Simulation summary

According to r2SCAN, an O atom (bonded to 1 In and 3 Zn; 2.92 Å from the defect) at interstitial H (charge +1; as a hydroxyl; nearest metals Zn at 2.3 Å, Zn at 2.5 Å, Zn at 2.5 Å, In at 2.6 Å and In at 2.7 Å) in amorphous In-Ga-Zn oxide (In:Ga:Zn = 3:1:2) (remark: not checked against measurements; a learned potential made the glass; without the cell's charged background, about 0.2 eV higher per unit of positive charge; with the core hole its sign may differ) has an initial-state contribution to the O 1s binding energy shift from the average over O atoms in the defect-free film of 0.03 eV and an O 1s binding energy shift without final-state effects, relative to the same atom in the absence of the defect of 0.04 eV.

According to r2SCAN, an O atom (bonded to 3 In; to 4 In without the defect; 1.86 Å from the defect) at an O vacancy (charge +2; the missing O was bonded to 4 In; nearest metals In at 2.1 Å, In at 2.2 Å, In at 2.3 Å, In at 2.7 Å and In at 3.5 Å) in amorphous In2O3 (remark: not checked against measurements; a learned potential made the glass; the structure isn't a minimum in HSE06; includes a lasting rearrangement of the glass; without the cell's charged background, about 0.2 eV higher per unit of positive charge; with the core hole its sign may differ) has an initial-state contribution to the O 1s binding energy shift from the average over O atoms in the defect-free film of 0.34 eV and an O 1s binding energy shift without final-state effects, relative to the same atom in the absence of the defect of 0.10 eV.

At the r2SCAN level, an O atom (bonded to 1 In and 2 Ga; 3.01 Å from the defect) at interstitial H (charge -1; as a hydroxyl; nearest metals Ga at 2.5 Å, In at 2.7 Å, Ga at 2.8 Å, In at 3.1 Å and Ga at 3.3 Å) in amorphous In-Ga mixed oxide with a molar In-to-Ga ratio of 1:1 (remark: not checked against measurements; a learned potential made the glass; it may ionize in a larger cell; metals trap two of the electrons, and in HSE06 such forms are almost never as stable as charge +1; includes a lasting rearrangement of the glass; without the cell's charged background, about 0.2 eV higher per unit of positive charge; with the core hole its sign may differ) shows an initial-state contribution to the O 1s binding energy shift from the average over O atoms in the defect-free film of 0.37 eV and an O 1s binding energy shift without final-state effects, relative to the same atom in the absence of the defect of 0.02 eV.

At the r2SCAN level, an O atom (bonded to 1 In, 1 Ga and 1 Zn; 2.78 Å from the defect) at an O vacancy (charge +2; the missing O was bonded to 2 In and 2 Zn; nearest metals In at 2.4 Å, Zn at 2.4 Å, In at 2.4 Å, Zn at 2.5 Å and Zn at 3.2 Å) in a-InGaZnO₄ (cooling rate 270 K/ps) (remark: not checked against measurements; a learned potential made the glass; without the cell's charged background, about 0.2 eV higher per unit of positive charge; with the core hole its sign may differ) shows an initial-state contribution to the O 1s binding energy shift from the average over O atoms in the defect-free film of -0.31 eV and an O 1s binding energy shift without final-state effects, relative to the same atom in the absence of the defect of 0.10 eV.

At the r2SCAN level, an O atom (neighbours Ga at 1.86 Å (which has 4 O), Ga at 2.04 Å (4 O), Zn at 2.13 Å (4 O), In at 2.20 Å (6 O); 2.71 Å from the defect) at an O vacancy holding two H (charge 0; as two H on metals; the missing O was bonded to 1 In and 2 Ga; nearest metals Ga at 1.8 Å, In at 2.1 Å, Ga at 2.5 Å, Zn at 3.3 Å and Ga at 3.4 Å) in amorphous In-Ga-Zn oxide (In:Ga:Zn = 2:3:1) (remark: not checked against measurements; a learned potential made the glass; with the core hole its sign may differ) shows an initial-state contribution to the O 1s binding energy shift from the average over O atoms in the defect-free film of 0.09 eV and an O 1s binding energy shift without final-state effects, relative to the same atom in the absence of the defect of 0.25 eV.

At the r2SCAN level, an O atom (bonded to 1 In, 1 Ga and 2 Zn; 2.88 Å from the defect) at interstitial H (charge -1; as H on metal; nearest metals Zn at 1.7 Å, Ga at 1.7 Å, Zn at 2.3 Å, Zn at 2.7 Å and Ga at 3.1 Å) in a-InGaZnO (In:Ga:Zn = 4:1:1) (remark: not checked against measurements; a learned potential made the glass; usually not the lowest form at this charge; without the cell's charged background, about 0.2 eV higher per unit of positive charge; with the core hole its sign may differ) shows an initial-state contribution to the O 1s binding energy shift from the average over O atoms in the defect-free film of 0.29 eV and an O 1s binding energy shift without final-state effects, relative to the same atom in the absence of the defect of 0.00 eV.

According to r2SCAN, an O atom (bonded to 2 In, 1 Ga and 1 Zn; 3.88 Å from the defect) at interstitial H (charge -1; as H on metal; nearest metals Zn at 1.6 Å, In at 1.8 Å, In at 3.2 Å, In at 3.4 Å and Ga at 3.5 Å) in amorphous In-Ga-Zn oxide (In:Ga:Zn = 2:1:1) (remark: not checked against measurements; a learned potential made the glass; usually not the lowest form at this charge; includes a lasting rearrangement of the glass; without the cell's charged background, about 0.2 eV higher per unit of positive charge; with the core hole its sign may differ) has an initial-state contribution to the O 1s binding energy shift from the average over O atoms in the defect-free film of 0.56 eV and an O 1s binding energy shift without final-state effects, relative to the same atom in the absence of the defect of -0.03 eV.

According to r2SCAN, an O atom (bonded to 1 In and 2 Ga; 3.70 Å from the defect) at an O vacancy (charge +2; the missing O was bonded to 1 Ga and 2 Zn; nearest metals Zn at 2.0 Å, Ga at 2.1 Å, Zn at 2.3 Å, In at 3.5 Å and Ga at 3.6 Å) in amorphous In-Ga-Zn oxide (In:Ga:Zn = 4:2:3) (remark: not checked against measurements; a learned potential made the glass; without the cell's charged background, about 0.2 eV higher per unit of positive charge; with the core hole its sign may differ) has an initial-state contribution to the O 1s binding energy shift from the average over O atoms in the defect-free film of 0.41 eV and an O 1s binding energy shift without final-state effects, relative to the same atom in the absence of the defect of -0.06 eV.